DFT results

subsurface interstitial B under the Mo(111) surface, 1.9 B atoms/nm², most stable site 2.15 to 4.3 Å deep
functional: rev-vdW-DF2
remark: this method missed its lab check on pure metals
absorption energy (B taken from gaseous BH3 minus 3/2 H2, negative if exothermic): 0.33 eV
energy relative to B on the surface: 1.47 eV

subsurface C_i in ScSi(010) (Sc termination), axes c < a < b, 1.7 C atoms/nm², most stable site 2.15 to 4.3 Å deep
functional: BEEF-vdW on rescaled rev-vdW-DF2 geometries
remark: the same calculation in rev-vdW-DF2 missed its lab check on pure metals; run without spin, though it may be magnetic
absorption energy (C taken from gaseous CH4 minus 2 H2, negative if exothermic): 2.14 eV
energy relative to C on the surface: -0.48 eV

subsurface B_i in NiSi2(111) (Si termination), 2.0 B atoms/nm², most stable site 2.58 to 5.16 Å deep
functional: BEEF-vdW on rescaled rev-vdW-DF2 geometries
remark: the same calculation in rev-vdW-DF2 missed its lab check on pure metals
absorption energy (B taken from gaseous BH3 minus 3/2 H2, negative if exothermic): 2.10 eV
energy relative to B on the surface: 1.12 eV

interstitial hydrogen impurity just beneath the (100) face of palladium, 1.6 H atoms/nm², most stable site 2.15 to 4.3 Å deep
functional: RPBE on rescaled rev-vdW-DF2 geometries
absorption energy (H taken from gaseous ½ H2, negative if exothermic): 0.06 eV